Calculated properties

## chd adsorbed on Ru(0001) precovered with 1.3 dmpd per nm², 1.59 nm² cell, chd: 1,3-cyclohexadiene, dmpd: 2,4-dimethylpentadienyl
rev-vdW-DF2 results
shortest interfacial C–Ru bond, adsorbate C to surface Ru: 2.17 Å
shortest interfacial H–Ru bond, adsorbate H to surface Ru: 1.95 Å
maximum C-C bond length within the adsorbate: 1.53 Å
internal C-H bond length of the adsorbate: 1.15 Å

## AlAs [F-43m], recoiling As atom, bonded to 4 Al, 144-atom cell at 0 K, kicked along [-0.08 -1 -0.75], 33° from pointing at a bonded neighbour, on a line that passes 0.6 Å from the As atom 4.0 Å ahead, one trajectory after a recoil of 46.9 eV
DFT (r2SCAN) results
remark: not checked against measurements
E_stored (relaxed defect configuration): 12.76 eV